We ran RPBE on r2SCAN geometries on Os on Rh's site in RhAl (Pm-3m) (remark: not checked against measurements) and found that its defect formation energy of dissolved Os, chemical potentials fixed by bulk Os and bulk Rh is 1.01 eV.
We ran HSE on a defect pair of a Sc-for-Mg substitution and a Mg vacancy in cubic magnesium oxide (Fm-3m, #225) (charge +2, spin 3/2, about C2v symmetry, nucleus: Sc with 6 O at 2.05 to 2.17 Å, part of the defect, 3.57 Å from the atom with the most spin) and found that its N↑ − N↓ in the atom's Voronoi cell is -0.002 electrons and its Nd↑ − Nd↓ in the atom's PAW sphere is -0.002 electrons.
We ran ωB97M-V//ωB97X-D3(BJ) on the reactant complex of the gas-phase protolysis Mo(CH3O)2Cl2 + CH3OH → Mo(CH3O)3Cl + HCl (triplet) (remark: not checked against measurements) and found that its H_rel (298 K, separated reactants as zero) is -93.9 kJ/mol.
When Si-rich a-SiN:H (13% H) containing one added Rh atom (net charge 0, mean of the cells) is calculated with HSE06 on r2SCAN geometries (remark: not checked against measurements; the glass is a bond-switching model), the Em (10 Å, from lowest-energy site) is 2.61 eV.
We ran DFT-LDA on SnS-type Janus monolayer SnSiTe2 having Si–Te atoms on the top face and Sn–Te atoms on the bottom face (polar displacement along the cell diagonal, own relaxed lattice) (remark: not checked against measurements) and found that its E − E_polar is 11.23 meV per 4-atom cell.
When Os on Si's site in β-Si3N4 (P63/m) (charge +2, spin 1, about Cs symmetry, nucleus: Si with 4 N at 1.71 to 1.76 Å, 3.02 Å from the atom with the most spin, mean of 2 alike) is calculated with DD-PBE0 on HSE06 geometries (remark: the ground state is unsure), the N↑ − N↓ in the atom's Voronoi cell is 0.011 electrons.
We ran BEEF-vdW on rev-vdW-DF2 geometries on an ordered monolayer of the alcohol C12H26O (R-OH → RO* + ½ H2, R = dodecyl) on clean Pt(111) (5 × 10¹⁴ molecules/cm², 1 per cell) (remark: this kind of calculation missed its lab check; such changes were mostly too negative) and found that its change in work function after coating (Δφ) is -1.10 eV.
When the reaction PH2C(CH3)3(g) → PHC(CH3)3* + H* (dissociative adsorption; PHC(CH3)3 goes to the Ge rest atom and H to the Ge adatom) at an adatom and the nearest rest atom (bare Ge and bare Ge) on clean Ge(111)-2×2 with adatoms (1.66 nm² cell) is calculated with transition-state theory on r2SCAN+rVV10 (remark: this method missed its lab check on barriers), the log10 of the rate coefficient in s⁻¹ for crossing the barrier out of the adsorbed state at 300 °C is 9.7, the log10 of the rate coefficient in s⁻¹ for crossing the barrier out of the adsorbed state at 400 °C is 10.2 and the log10 of the rate coefficient in s⁻¹ for crossing the barrier out of the adsorbed state at 500 °C is 10.5.
We ran r²SCAN on an Al vacancy in zinc-blende aluminum arsenide (M_tot = 2 μ_B at q = +1, M_tot = 3 μ_B at q = 0, metastable state at q = +1) (remark: the same atoms are lower as another defect; may be a broken-symmetry spin state; the spin is unsure; one charge would lose its carrier to a band) and found that its configuration-coordinate difference ΔQ between the q = +1 and q = 0 equilibrium geometries is 2.15 amu^½ Å and its maximum atomic displacement between charge states +1 and 0 is 0.12 Å.
We ran r2SCAN+rVV10 on the reaction O-H* + Zn(acac)2 → O-Zn(acac)* + Hacac (first ligand exchange) on hexagonal wurtzite ZnO(0001) surface hydroxylated with 5.6 bridge-bonded OH per nm² (A = 1.08 nm² per surface cell) (remark: the polar slab has an unscreened field) and found that its r(Zn-O), bond formed, in the product geometry is 1.88 Å.
We ran G0W0@ωB97X-D3(BJ)//ωB97X-D3(BJ) on gaseous Y(MeCp) (name: (methylcyclopentadienyl)yttrium) (remark: not checked against measurements; a ground state's spin is unsure) and found that its binding energy of occupied level 1 counted down from the HOMO, degenerate levels counted once is 5.4 eV, its binding energy of occupied level 2 counted down from the HOMO, degenerate levels counted once is 8.9 eV, its binding energy of occupied level 3 counted down from the HOMO, degenerate levels counted once is 9.1 eV, its binding energy of occupied level 4 counted down from the HOMO, degenerate levels counted once is 12.7 eV, its binding energy of occupied level 5 counted down from the HOMO, degenerate levels counted once is 13.0 eV and its binding energy of occupied level 6 counted down from the HOMO, degenerate levels counted once is 13.1 eV.
When a defect pair of an Al-for-Ga substitution and a N self-interstitial in hexagonal gallium nitride (most stable geometry for each charge state) is calculated with HSE (remark: not checked against measurements), the relaxation volume (charge state -1, electron reservoir at the VBM) is 9.2 Å3, the relaxation volume for q = -1, EF at the CBM is 3.1 Å3, the strain derivative of the defect formation energy, dE_f/dε, for biaxial tension in the (001) plane, q = -1, EF at the VBM is -239 meV/%, the dE_f/dε for uniaxial stress ∥ [100] (ε > 0 in tension, q = -1, EF = E_VBM, min. over orientations) is -119 meV/% and the max ∂E_form/∂ε for [100] uniaxial stress, tension positive, maximum taken over orientations, charge state q = -1, εF = VBM is -27 meV/%.
When an As vacancy plus H close to the interface between Al2O3 and the cation-terminated (001) face of In0.5Ga0.5As (distance into In0.5Ga0.5As from interface 1: 2.0 Å (upper cation-terminated (001) face of In0.5Ga0.5As, Al2O3 overlayer)) is calculated with r²SCAN (remark: one site in one model; includes a wider rearrangement of the stack; the passivant doesn't stay bonded at the defect; not checked against measurements), the hydrogen binding energy (positive when bound, relative to the free atom) for a charge-conserving reaction at q = -2 is 2.36 eV.
We ran r2SCAN molecular dynamics on the recoil ejection of F from the surface of HF-treated Si(111) (starting termination of one H per top Si, uptake of 1.7 HF per nm²) (kick along the outward normal to the F atom, which has 1 F-Si bond to the surface and lies 0.10 Å below the highest atom, 1.15 nm² cell at 0 K, one trajectory after a recoil of 4.324 eV, the departing fragment being the kicked atoms with any ligands that hung on them, less any that have broken away) (remark: may be off, as the trajectory didn't conserve energy well) and found that its sum of the atomic-sphere magnetic moments of the departing fragment at 8.28 fs is 0.00 μ_B, its sum of the atomic-sphere magnetic moments of the departing fragment at 17.27 fs is 0.00 μ_B, its sum of the atomic-sphere magnetic moments of the departing fragment at 35.27 fs is 0.00 μ_B, its sum of the atomic-sphere magnetic moments of the departing fragment at 56.27 fs is 0.03 μ_B, its sum of the atomic-sphere magnetic moments of the departing fragment at 101.27 fs is 0.04 μ_B and its sum of the atomic-sphere magnetic moments of the departing fragment at 218.27 fs is 0.05 μ_B.
We ran LAK on r2SCAN geometries on a Zn atom (bonded to 4 O; 3.96 Å from the defect) at an O vacancy holding one H (charge -1; as H on metal; the missing O was bonded to 2 Ga and 1 Zn; nearest metals Ga at 1.8 Å, Ga at 1.9 Å, Ga at 3.1 Å, Ga at 3.1 Å and Zn at 3.3 Å) in amorphous Ga-Zn oxide (Ga:Zn = 2:1) (remark: such values missed their lab check; a learned potential made the glass; metals trap two of the electrons) and found that its ⁶⁷Zn quadrupole coupling constant (C_Q) is 11.6 MHz.
We ran HISS on Zn on Ge's site in rutile GeO2 (P42/mnm) (net spin 2 μB at charge 0 and 1 μB at charge -1, in a metastable form at charge 0) (remark: this method missed its lab check) and found that its E(0/-) - E_VBM is 1.50 eV and its E_CBM - E(0/-) is 3.54 eV.
When an extra Ag atom in organosilicate glass (SiCOH) with one methyl group to each Si (charge +1, mean over cells) is calculated with DD-PBE0 on r2SCAN geometries (remark: not checked against measurements; the glass is a bond-switching model; a lower path may be missing), the Em (10 Å, from lowest-energy site) is 0.67 eV.
When Re diffusing by the vacancy mechanism in cubic ruthenium monosilicide (Pm-3m, #221) (occupying the Ru lattice site, associated with a missing Ru atom) is calculated with RPBE on r2SCAN geometries (remark: not checked against measurements; activation energies built on it missed their lab check), the migration barrier in all three dimensions is 4.01 eV and the maximum saddle-point energy of the dopant-moving jumps, with the lowest dopant–vacancy pair as zero is 4.01 eV.
When a Ti atom (in C6H14O2Ti; bonded to 2 O, and to 3 O of the surface) of the adsorbed product of the step O-H* + O-Ti(OiPr)3* → (O)2Ti(OiPr)2* + iPrOH (earlier: Ti(OiPr)4 binds at O-H and loses OiPr as iPrOH) on hydroxylated monoclinic HfO2(-111), with 2.3 terminal OH and 2.3 bridging OH per nm² (coverage 0.76 per nm²) is calculated with r2SCAN ΔSCF on r2SCAN+rVV10 geometries (remark: not checked against measurements; the product may have lower forms; less sure for a transition metal in a compound), the core-level Ti 2p3/2 binding-energy shift (relative to Ti bonded to 4 O in gaseous Ti(OiPr)4) is -0.11 eV, the initial-state part of the Ti 2p3/2 shift (relative to Ti bonded to 4 O in gaseous Ti(OiPr)4) is 1.02 eV and the final-state (screening) part of the Ti 2p3/2 shift (relative to Ti bonded to 4 O in gaseous Ti(OiPr)4) is -1.13 eV.
We ran HSE06 at r2SCAN's lattice on a F substitutional in diamond (carbon) (trigonal C_3v center, charge q = -1) and found that its d(F–C) at the defect is 1.315 Å.
When an O atom (bonded to 2 Ga and 1 Zn; 3.81 Å from the defect) at interstitial H (charge +1; as a hydroxyl; nearest metals Zn at 2.4 Å, Zn at 2.5 Å, Zn at 2.5 Å, Ga at 3.0 Å and Zn at 3.0 Å) in amorphous Ga-Zn mixed oxide with a molar Ga-to-Zn ratio of 1:1 is calculated with r²SCAN (remark: not checked against measurements; a learned potential made the glass; without the cell's charged background, about 0.2 eV higher per unit of positive charge; with the core hole its sign may differ), the initial-state O 1s binding energy relative to the average for oxygen in the defect-free film is -0.12 eV and the initial-state ΔBE(O 1s) vs. the same atom without the defect is 0.03 eV.
We ran ωB97M-V//ωB97X-D3(BJ) on the gas-phase protolysis In(CH3)(OH)2 + H2O → In(OH)3 + CH4 (remark: this method missed its lab check on activation energies) and found that its enthalpy of activation at 298 K (singlet pathway, from separated reactants) is 78.0 kJ/mol.
We ran r2SCAN+rVV10 on the reaction Si-Si + CH3OH → Si-OCH3 + H-Si of one molecule with one Si-Si bond in a-Si:H with C_H = 10 at.% (simulation cell: H12Si108) (typical single bond, r = 2.29 Å, attacked Si (2 H, 2 Si), leaving Si (4 Si, at 101°, 103° and 132° to the bond)) (remark: a learned potential made the glass; some cells of the glass have a lower form) and found that its ZPE correction to the energy of the unreacted molecule next to the bond (relative to the free gas and bare glass) is 0.07 eV.
When N replacing O, plus added F, near the interface of an amorphous HfO2 layer on amorphous In2O3 (depth in a-In2O3 = 0.6 Å, relative to interface 1) is calculated with HSE (remark: one site in one model; one charge is only metastable; the glass itself may hold the carrier; the defect moves or rebonds away from this site; an unsure charge correction; its depth differs with its charge; this method missed its lab check), the +4/+3 CTL referenced to the VBM of amorphous In2O3 is 2.48 eV and the +4/-2 CTL referenced to the VBM of amorphous In2O3 is 2.42 eV.
We ran rev-vdW-DF2 on an ordered monolayer of the carboxylic acid C7H6O2 (R-COOH → RCOO* + ½ H2, R = phenyl) on clean Ta(110) (3.72 × 10¹⁴ molecules/cm², 2 per cell) (remark: this kind of calculation missed its lab check; such changes were mostly too negative; a carboxylate has bent over, and binds through its carbon too) and found that its change in work function after coating (Δφ) is -1.29 eV.
When the reaction O-H* + O-Ge(OH)3* → (O)2Ge(OH)2* + H2O (condensation; following O-H* + GeCl4 → O-GeCl3* + HCl and then O-GeCl3* + H2O → O-GeCl2(OH)* + HCl and then O-GeCl2(OH)* + H2O → O-GeCl(OH)2* + HCl and then O-GeCl(OH)2* + H2O → O-Ge(OH)3* + HCl; the grafted Ge is bonded to one O of the surface) on amorphous SiO2 with 4.1 OH per nm² (1.45 nm² cell) is calculated with HSE06-D3(BJ)//r2SCAN+rVV10 with a ωB97M-V cluster correction (remark: not checked against measurements; one patch of a glass that a learned potential made), the barrier height ΔE‡ is 0.70 eV.
We ran rev-vdW-DF2//r2SCAN+rVV10 on the etch step F(g) → F (on the site's own Ge), with the surface's Ge-F parted, and Si-F formed (the first reaction of F• near the Ge-Si back bond of (*Si)GeF3; once the site has reacted with 2 F2) on Si0.5Ge0.5(100)-(2×1), with one F on each dimer atom (at a site where one Ge atom starts bonded to F at 1.70, F at 1.74, F at 1.75, Si at 2.38 Å, 1.22 nm² cell) (remark: not checked against measurements; its electronic state is in doubt; one random arrangement of the alloy) and found that its product energy with respect to the separated reactants is -3.86 eV.
When the reaction Al(N(CH3)2)* → Al* + N(CH3)2* on Al/Cu-terminated θ-CuAl2(101) is calculated with RPBE//rev-vdW-DF2 (remark: this method puts whole depositions too far uphill), the ΔrE for separately adsorbed species is 0.00 eV.
When a Ga atom (neighbours O at 1.81, 1.84 and 1.94 Å; H at 1.58 Å; nearest metal Ga at 2.85 Å; 1.58 Å from the defect) at an O vacancy holding one H (charge -1; as H on metal; the missing O was bonded to 2 Ga and 1 Zn; nearest metals Zn at 1.8 Å, Ga at 1.9 Å, Ga at 2.1 Å, Zn at 2.7 Å and Ga at 3.4 Å) in amorphous Ga-Zn mixed oxide with a molar Ga-to-Zn ratio of 1:2 is calculated with LAK ΔSCF on r2SCAN geometries (remark: not checked against measurements; a learned potential made the glass; metals trap two of the electrons, and in HSE06 such forms are almost never as stable as charge +1; without the cell's charged background, about 0.2 eV higher per unit of positive charge), the gallium 2p core-level binding energy minus its mean value in the film without defects is -0.16 eV.
When the reaction AlH(N(CH3)2)2* → Al(N(CH3)2)2* + H* on Al-terminated Ni2Al3(10-11) is calculated with rev-vdW-DF2 (remark: this method puts whole depositions too far uphill), the ΔrE for separately adsorbed species is 0.36 eV.
We ran r2SCAN on r2SCAN+rVV10 geometries on I-doped 2H-MoSe2 (P63/mmc, 6.25% of Se sites substituted, 2.0×10²¹ cm⁻³) (layered bulk crystal, periodically repeated neutral dopants, lattice parameters fixed at the undoped r2SCAN+rVV10 values) (remark: the same calculation in HSE06 missed its lab check) and found that its SOC-induced change in the optical effective mass (undoped host, rigid-band approximation, same electron concentration) is 2 %.
We ran r²SCAN on substitutional Be on the W site in amorphous W4N (sample mean, one value per site) (remark: not checked against measurements; a learned potential made the glass; sites were chosen for an easy hop of the host's atom) and found that its binding energy to a neighboring W vacancy (positive = attractive) is -0.16 eV, its Em (hop into adjacent W vacancy) is 0.48 eV and its vacancy-assisted diffusion activation energy measured from the W self-diffusion value (difference of migration barriers, less the binding to the vacancy) is -0.16 eV.